{"formula": "boron nitride (BN)", "sg": "F-43m", "case": "substitutional Zr impurity at the B site, charge state +1", "xc": "DFT (PBEsol)", "remark": "from a small supercell, whose images affect the defect strongly", "d(Zr–N) for the 4 closest N atoms [Å]": 1.90, "Zr–N bond-stretching force constant (4 nearest N neighbours) [eV/Å²]": 28.8}